When InAlGe2 in P4/mmm, #123 is calculated with r²SCAN (remark: doubtful: the cell is unstable against strain in DFT), the C11 is 24.02 GPa, the C12 is 69.27 GPa, the C13 is 34.10 GPa, the C33 is 48.04 GPa and the C44 is 12.13 GPa.

We ran PET-OMat-S (machine-learned potential) on LaTi2Zn4 in I4/mmm, #139 and found that its min. optical phonon freq. at Γ (imag. as negative) is 84.03 cm⁻¹.